Simulation summary

## Ba3Sn2S7 (space group P21/c)
r²SCAN+rVV10 and r²SCAN results
Fröhlich electron-phonon coupling parameter for holes: 4.31
stabilisation energy of the hole polaron: 108 meV

## Ba(PF6)F (space group P-1)
r²SCAN results
Fröhlich electron-phonon coupling parameter for holes: 27.7

## BaSnS3 (space group Pnma)
r²SCAN+rVV10 and r²SCAN results
Fröhlich electron-phonon coupling parameter for holes: 1.96
stabilisation energy of the hole polaron: 64 meV
hole effective mass including the polaron correction: 1.8 mₑ

## Li2U3O7(PO4)2 (space group I41/amd)
r²SCAN results
Fröhlich electron-phonon coupling parameter for holes: 11.4

## ZnO (space group P3m1)
r²SCAN results
Fröhlich electron-phonon coupling parameter for holes: 2.07
stabilisation energy of the hole polaron: 148 meV
hole effective mass including the polaron correction: 3.4 mₑ